First-principles data

Crystal, System, Method, Remark, Result
"thermal atomic layer deposition of Rh on Rh(111) using Rh(CH2CHCH2)(CO)2, O2 and CH3OH, pulsed in that order", "doses: 10 Pa for 2 s then 100 Pa for 10 s then 100 Pa for 10 s, with 5 s purges", a mean-field microkinetic model on r2SCAN+rVV10//rev-vdW-DF2 (worse than guessing on published processes), "this model missed its lab check; the model has no sink for the precursor's carbon, so any that stays limits growth; the slab's lower magnetic state isn't used; unlimited, CVD-like growth from an endless supply of gas, with solid C favoured", net Rh atom uptake per ALD cycle at 300 °C 10 atoms/nm²; net Rh atom uptake per ALD cycle at 400 °C 220 atoms/nm²
"thermal ALD of RhSi on Si-terminated MnP-type RhSi(011) (axes b < a < c) from Rh(Me-amd)(CO)2, then Si2H6", "doses: 10 Pa for 2 s then 100 Pa for 10 s, with 5 s purges, Me-amd: N,N'-dimethylacetamidinate", a mean-field microkinetic model on r2SCAN+rVV10//rev-vdW-DF2 (worse than guessing on published processes), "this model missed its lab check; growth from the precursor alone may be false; the precursor already loosens a ligand as it lands; the model has no sink for the precursor's carbon, so any that stays limits growth; no growth of RhSi, with solid C favoured; that may be false, as this functional puts deposition too far uphill", net Rh atom uptake per ALD cycle at 100 °C 0.00 atoms/nm²; net Si atom uptake per ALD cycle at 100 °C 0.00 atoms/nm²